GGA-PBEsol run on HfMn3Fe3SiGe5 (P2) finished: average distance d_avg from Ge to the 6 nearest atoms = 2.478 Å, average distance d_avg from Si to the 6 nearest atoms = 2.567 Å
LDA run on ordered Si₀.₂₅Ge₀.₇₅O₂ (Immm) finished: average distance d_avg from Ge to the 6 nearest atoms = 1.874 Å
GGA-PBE run on GeO₆Si₂ (C2/c) finished: average distance d_avg from Ge to the 6 nearest atoms = 1.938 Å
GGA-PBE run on Ta2WPtGe4 (Pm) finished: average distance d_avg from Ge to the 6 nearest atoms = 2.692 Å
LDA run on GeHfO₈Sn₂ (P1̄) finished: average distance d_avg from Ge to the 6 nearest atoms = 1.914 Å
GGA-PBEsol run on SnGe2SiO8 (Pm) finished: average distance d_avg from Ge to the 6 nearest atoms = 1.903 Å
GGA-PBEsol run on GeO₈Si₂Sn (P1̄) finished: average distance d_avg from Ge to the 6 nearest atoms = 1.905 Å
GGA-PBE run on PtPdCo2Ge4 (Pm) finished: average distance d_avg from Ge to the 6 nearest atoms = 2.504 Å